Q: What does N12 give for the (110) facet of ordered Hf₀.₂Zr₀.₄Ti₀.₄N (I4mm, tetragonal) (d_slab = 8.9 Å) (remark: doubtful: it includes the strain energy of another functional's geometry)?
A: The specific surface energy is 1.39 J/m^2.